substitutional Al on the Zr site with a paired O vacancy at the 180° domain boundary on the (010) plane in polar Pca2₁ ZrO2, Pbca-like DW, reversed tetragonal mode, in-register polar layers, q = +1, pair at nonpolar parent positions (0, 0, 0) and (0.25, -0.25, 0.25), O site (CN = 3), A_DW = 54 Å² per pair
functional: LDA on r2SCAN+rVV10 geometries
remark: not checked against measurements; uncorrected for its images' field, which can attract the wall
domain-wall binding energy of the defect (positive = bound): -0.004 eV
absolute energy difference between the two domains: 0.001 eV

gas-phase ion-pair formation e⁻ + PMe2(iPr) → PMe2⁻ + iPr⁺ + e⁻
functional: B2GP-PLYP-D3(BJ)//ωB97X-D3(BJ)
remark: not checked against measurements
thermodynamic threshold energy at 0 K: 9.65 eV

methylated amorphous SiO2 (a model of SiOCH), with 2.8 Si-CH3 and 1.4 OH per nm², reaction O-H* + HfCp(NMe2)3 → O-Hf(NMe2)3* + CpH (HfCp(NMe2)3 = (cyclopentadienyl)tris(dimethylamido)hafnium), 1.45 nm² cell
functional: r2SCAN+rVV10
remark: one patch of a glass that a learned potential made; the slab may have a lower form
final-state (FS) bond length of the new Hf–O bond: 1.98 Å

wurtzite-type AlN with magnesium substituted on 16.7% and titanium on 16.7% of the cation sites, (0001) film, -2% epitaxial strain, one Al32Mg8Ti8N48 SQS supercell
functional: r2SCAN+rVV10
remark: not checked against measurements
lattice parameter a: 3.122 Å
c-axis lattice parameter: 5.092 Å